Calculated properties

According to r²SCAN, triclinic Rb2Hg2IrO6 [P-1, #2] has an effective mass of holes at 10° to the b-axis of 3.3 m₀, a hole effective mass at 24° from the c axis of 8.2 m₀ and a hole effective mass at 5° from the normal to the bc plane of 40 m₀.
At the r²SCAN level, Rb2LiRuF6 [Fm-3m] shows an energy above hull (E_hull) of 13 meV/atom, a cohesive energy per atom of 4.13 eV atom⁻¹ and a theoretical density of 4.66 g/cm3.